DFT results

1. Cu2HgCl4 (space group I-42m): r2SCAN G_Hill 2.86 GPa, E_VRH 8.20 GPa, single-crystal elastic constant C11 25.32 GPa, single-crystal elastic constant C12 21.45 GPa, single-crystal elastic constant C13 16.60 GPa
2. ScSbSe2Te (space group #160): PBE+D3(BJ) G_Hill 27.34 GPa, E_VRH 67.71 GPa, single-crystal elastic constant C11 89.08 GPa, single-crystal elastic constant C12 24.07 GPa, single-crystal elastic constant C13 24.08 GPa
3. GaBN2 (space group #156): PET-OMAD-S (machine-learned potential) G_Hill 128.2 GPa, E_VRH 326.7 GPa, single-crystal elastic constant C11 375.1 GPa, single-crystal elastic constant C12 175.1 GPa, single-crystal elastic constant C13 113.8 GPa, single-crystal elastic constant C33 646.1 GPa
4. CdZnSSe (space group #160): PET-OMAD-S (machine-learned potential) G_Hill 21.91 GPa, E_VRH 58.70 GPa, single-crystal elastic constant C11 95.19 GPa, single-crystal elastic constant C12 45.20 GPa, single-crystal elastic constant C13 40.22 GPa, single-crystal elastic constant C33 107.9 GPa
5. MoSiC2 (space group #156), P3m1 site ordering, fraction of unlike pairs = 38%: PET-MAD-S 1.6 (machine-learned potential) G_Hill 92.20 GPa, E_VRH 241.8 GPa, single-crystal elastic constant C11 354.7 GPa, single-crystal elastic constant C12 127.6 GPa, single-crystal elastic constant C13 130.4 GPa, single-crystal elastic constant C33 448.4 GPa
6. C3Si (space group #115): LDA G_Hill 284.2 GPa, E_VRH 648.5 GPa, single-crystal elastic constant C11 695.7 GPa, single-crystal elastic constant C12 22.23 GPa, single-crystal elastic constant C13 143.7 GPa
7. CaMgZn4As4 (space group #10): PBEsol G_Hill 33.79 GPa, E_VRH 86.58 GPa
8. HfNbSi4 (space group #38): PET-MAD-S 1.6 (machine-learned potential) G_Hill 87.86 GPa, E_VRH 218.5 GPa